First-principles data

Compound & Space group & Case & Theory & Remark & Formation energy [eV/atom] & experiment \\
\hline
Li₄Rh₂CdPb & No. 160 & - & PBEsol & - & -0.24 & - \\
InBSF4 & F-43m & - & PBEsol & - & -1.87 & - \\
SrCdDySbO6 & F-43m & - & SevenNet-0 (machine-learned potential) & - & -2.15 & - \\
BiSbTe3 & Cm & - & r²SCAN+rVV10 & doubtful: it includes the strain energy of another functional's geometry & -0.13 & - \\
ordered Ba₀.₅Sr₀.₅TiO₃ & No. 123 & - & PBEsol & - & -3.27 & - \\
ordered Sn₀.₂Ge₀.₈Se₀.₂Te₀.₈ & No. 8 & - & PBEsol & - & -0.15 & - \\
CdCoO3 & P4/mmm & started as P4/mbm & LAK & doubtful: it includes the strain energy of another functional's geometry & -1.02 & - \\
Cu₆B₂C₃O₃ & No. 25 & - & MACE-MPA-0 (machine-learned potential) & - & 0.07 & - \\
VSi & No. 65 & - & MACE-MPA-0 (machine-learned potential) & - & -0.31 & - \\
ordered In₀.₈₇₅Al₀.₁₂₅As₀.₃₇₅Sb₀.₆₂₅ & No. 156 & - & PBEsol & - & -0.09 & - \\
ordered Ge₀.₂₅Si₀.₇₅C & No. 25 & - & RPBE & doubtful: it includes the strain energy of another functional's geometry & -0.09 & - \\
AuVO₂ & No. 166 & - & PBE & doubtful: it includes the strain energy of another functional's geometry & -1.50 & - \\
tungsten mononitride & No. 186 & - & PET-OMat-S (machine-learned potential) & - & -0.18 & WN (δ, WC-type, P-6m2): formation enthalpy = -24.5 kJ/mol (298 K) \\
HfGeO4 & I-4m2 & - & PBEsol & - & -2.54 & - \\
ordered InSb₀.₅As₀.₅ & No. 121 & - & PBE & - & -0.17 & - \\
SnGe₂Te₃ & No. 156 & - & LDA & - & -0.12 & - \\